DFT results

Q: What does r²SCAN+rVV10 give for a free-standing (111) film of 2 cation layers cut from cubic P-43m HfO2 (bare) (remark: not checked against measurements; the film left that phase as it relaxed, and what it became depends on the search)?
A: The ⟨d_M–O⟩ for surface μ_3-O is 2.21 angstrom, the avg. Bader charge of surface O (CN = 3) is -1.35 e, the ⟨d_M–O⟩ for surface μ_4-O is 2.17 angstrom and the avg. Bader charge of surface O (CN = 4) is -1.32 e.

Q: What does r²SCAN+rVV10 give for a free-standing (112) film of 8 cation layers cut from tetragonal (P42/nmc) ZrO2 (indexed on a 3.6 × 3.6 × 5.2 Å cell, with 1 H2O taken up on each face per 37 Å² cell) (remark: not checked against measurements; it may have no barrier to the lower form; only metastable)?
A: The ⟨d_M–O⟩ for surface μ_3-O is 2.11 angstrom, the avg. Bader charge of surface O (CN = 3) is -1.31 e, the mean surface M–(μ_1-OH) distance is 1.96 angstrom and the average net charge from Bader analysis of surface OH coordinated to 1 metal center is -0.64 e.

Q: What does r²SCAN+rVV10 give for a free-standing (100) film of 8 cation layers cut from tetragonal (P42/nmc) Hf0.5Zr0.5O2 (indexed on a 3.6 × 3.6 × 5.2 Å cell, Hf and Zr in alternate planes, at +1.5% biaxial strain, bare) (remark: not checked against measurements; the film left that phase as it relaxed, and what it became depends on the search)?
A: The ⟨d_M–O⟩ for surface μ_3-O is 2.16 angstrom and the avg. Bader charge of surface O (CN = 3) is -1.31 e.

Task: estimate the r²SCAN+rVV10 result for a freestanding (100) film of orthorhombic TiO₂ (brookite, space group Pbca) with a thickness of 6 cation layers (both surfaces with 1 × (2 Cl in place of one O) per 28 Å² cell each, indexed to a 9.2 Å × 5.4 Å × 5.1 Å cell) (remark: not checked against measurements).
Answer: ⟨d_M–O⟩ for surface μ_3-O 1.94 angstrom and avg. Bader charge of surface O (CN = 3) -1.16 e